At the LAK + Boltzmann transport with a constant mean free path level, shandite-type Rh₃Tl₂S₂ (r²SCAN geometry) (remark: the same calculation in r2SCAN missed its lab check) shows a Hall carrier concentration nH at 295 K (from the magnitude of the mean RH) of 1.28 ×10²² cm⁻³ and a Hall mobility per nm of mean free path at 295 K of 2.50 cm2/V·s.
At the HSE06 + Boltzmann transport with a constant mean free path level, NaLi5Sn4 (R3m) (r2SCAN structure) (remark: the same calculation in r2SCAN missed its lab check) shows a Hall carrier concentration nH at 295 K (from the magnitude of the mean RH) of 0.603 ×10²² cm⁻³ and a Hall mobility per nm of mean free path at 295 K of 2.85 cm2/V·s.
According to r²SCAN + Boltzmann transport with a constant mean free path, Ta4N5 (I4/m) (r2SCAN structure) (remark: this method missed its lab check; so anisotropic that a polycrystal's value can lie far from the mean) has a Hall carrier concentration nH at 295 K (from the magnitude of the mean RH) of 1.00 ×10²² cm⁻³.
At the PBEsol + Boltzmann transport with a constant mean free path level, Ag (Fm-3m) (r2SCAN structure) (remark: the same calculation in r2SCAN missed its lab check) shows a Hall carrier concentration nH at 295 K (from the magnitude of the mean RH) of 9.32 ×10²² cm⁻³ and a Hall mobility per nm of mean free path at 295 K of 0.784 cm2/V·s.